With PBEsol ΔSCF on r2SCAN+rVV10 geometries, we obtain for an F atom (bonded to Ta; one of 4 alike) of intact adsorbed TaF5 on amorphous Al2O3 with 7.2 OH groups/nm² (adsorption density 0.90 nm⁻²) (remark: its lab check passed, but had no case like this; one small patch, and a learned potential made the glass; the surface is metastable, as it has a lower form; a bond of the surface opens) a BE(F 1s) relative to E_vac of the surface prior to adsorption (single-line experimental calibration) of 689.52 eV.
With PBEsol ΔSCF on r2SCAN+rVV10 geometries, we obtain for a surface F atom (bonded to Hf, and to Al of the adsorbate; 0.1 Å above the adsorbate-free surface's top heavy atom; one of 2 alike) beside reacted AlMe3 (split into CH3Al (on F) and C2H6 (with no bond to the surface)) on fluorinated (-111) surface of monoclinic HfO2 with 18.3 F atoms per nm² (adsorption density 0.76 nm⁻²) (remark: its lab check passed, but had no case like this; the surface is metastable, as it has a lower form; other products may be lower) a BE(F 1s) relative to E_vac of the surface prior to adsorption (single-line experimental calibration) of 693.73 eV.
With PBEsol ΔSCF on r2SCAN+rVV10 geometries, we obtain for an F atom (bonded to Ti; accepting an H bond from O; one of 4 alike) of intact adsorbed TiF4 on (101)-oriented α-cristobalite SiO2 with a single-silanol surface concentration of 4.9 × 10¹⁴ cm⁻² (adsorption density 0.61 nm⁻²) (remark: its lab check passed, but had no case like this) a BE(F 1s) relative to E_vac of the surface prior to adsorption (single-line experimental calibration) of 690.90 eV.
With PBEsol ΔSCF on r2SCAN+rVV10 geometries, we obtain for an F atom (bonded to Si of the surface; one of 3 alike) of reacted SF6 (split into F3S (on Si) and 3 × F (on Si)) on bare Si(100), with buckled dimers (p(2×2)) (coverage 0.85 per nm²) (remark: its lab check passed, but had no case like this; other products may be lower) a BE(F 1s) relative to E_vac of the surface prior to adsorption (single-line experimental calibration) of 690.42 eV.
Calculations on an F atom (bonded to Si, and to Ru of the surface) of intact adsorbed SiMe3F on (2×2)-O/Ru(0001) (0.25 ML, hcp hollow) (adsorption density 0.99 nm⁻²) with r2SCAN ΔSCF on r2SCAN+rVV10 geometries (remark: its lab check passed, but had no case like this) yield a binding energy of the F 1s photoemission line (zero at the Fermi level, calibrated using one measured line) of 686.14 eV.
With r2SCAN ΔSCF on r2SCAN+rVV10 geometries, we obtain for an F atom (in C4HF5, which has no bond to the surface; bonded to C; F-C 1.32 Å; one of 4 alike) of reacted hexafluorobutadiene (split into C4HF5 (with H from the slab, with no bond to the surface) and HF (with H from the slab, with no bond to the surface)) on TiN(111) covered by 2/3 ML O + 1/3 ML OH, both on the N sites that continue the bulk lattice (adsorption density 1.08 nm⁻²) (remark: its lab check passed, but had no case like this; an idealized termination; other products may be lower) a binding energy of the F 1s photoemission line (zero at the Fermi level, calibrated using one measured line) of 687.65 eV.
Calculations on an F atom (bonded to C; one of 2 alike) of intact adsorbed CF2 on amorphous InGaZnO4 with 6.9 OH groups/nm² (adsorption density 0.86 nm⁻²) with r2SCAN ΔSCF on r2SCAN+rVV10 geometries (remark: its lab check passed, but had no case like this; one small patch, and a learned potential made the glass; the surface is metastable, as it has a lower form; a bond of the surface opens) yield a BE(F 1s) relative to E_vac of the surface prior to adsorption (single-line experimental calibration) of 691.30 eV.